Simulation summary

## β-CSi, Mo incorporated on the C sublattice, charge +2, Mo relaxed off the site, no free-carrier scattering, 1e20 defects/cm³
HSE06 (partly with r2SCAN force constants) + T-matrix and Boltzmann transport results
remark: the same calculation in r2SCAN missed its lab check on dopants that give free carriers; the defect's scattering is probably a little low; may not be converged in the phonon mesh; from a small supercell, whose images affect the defect strongly
200 K lattice thermal conductivity: 203 W/(m K)
400 K lattice thermal conductivity: 133 W/(m K)
600 K lattice thermal conductivity: 102 W/(m K)